Simulation summary

formula, space group, functional, formation energy from the elements [eV atom⁻¹]
Ga4N3As, P3m1, PET-MAD-S 1.6 (machine-learned potential), -0.4